Computed values

KWB3O8 [P1] | hybrid DFT (HSE06) | computed band gap: 4.3 eV
Ca₂Rh₃Ga [#166] | anisotropic Eliashberg theory in PBEsol | superconducting transition temperature from anisotropic Eliashberg theory: 0.2 K